monoclinic SnGe3O8 [C2/m] by PBEsol (remark: doubtful: it includes the strain energy of another functional's geometry) => formation enthalpy -1.73 eV/atom